DFT results

According to r2SCAN+D4, ordered In₀.₅Al₀.₅P₀.₅As₀.₅ (space group Pmm2, orthorhombic) (-1% equibiaxial strain in (001)) has a mean electron mass of 0.30 electron masses.
According to PBEsol, B1 AgCl has a mean electron mass of 0.25 electron masses. When it is measured, the electron mass is 0.43 m_e (polaron mass, cyclotron resonance).
According to PBEsol, Ruddlesden-Popper Ba2SnO4 (space group I4/mmm) (at 4.5 GPa) has a mean electron mass of 0.39 electron masses.
According to PBEsol, Ba2Cl3F (space group Pn-3m) has a mean electron mass of 0.47 electron masses.
At the r2SCAN+D4 level, BAlN₂ (space group R3m, rhombohedral) shows a mean electron mass of 0.42 electron masses.
At the PBE+D2 level, cubic BAs (+1.2% equibiaxial strain in (111)) shows a mean electron mass of 0.30 electron masses.
At the PBE level, ScAl₂N₃ (space group P3m1, trigonal) shows a mean electron mass of 1.09 electron masses.
At the r2SCAN+D4 level, ZnSiN₂ (space group R3m, rhombohedral) (+1.5% biaxial strain parallel to (0001), zero out-of-plane strain) shows a mean electron mass of 0.24 electron masses.
At the PBE+D3 level, B₂NP (space group Amm2, orthorhombic) shows a mean electron mass of 0.60 electron masses.
According to PBE, NaCl-type LiI (+1.5% equibiaxial strain in (001)) (remark: doubtful: the result may owe much to the strain of another method's geometry) has a mean electron mass of 0.58 electron masses.
At the PBEsol level, SbCuS2 (space group P3m1) shows a mean electron mass of 0.22 electron masses.
At the revPBE level, alpha-Li₃Sb shows a mean electron mass of 0.28 electron masses.